DFT results

When Y2AcS4 in Cmcm, orthorhombic is calculated with r2SCAN, the electric field gradient V_zz at Y is -1.59 ×10²¹ V/m², the EFG asymmetry parameter η at the Y site is 0.33, the electric field gradient V_zz at Ac is 24.1 ×10²¹ V/m² and the EFG asymmetry parameter η at the Ac site is 0.76.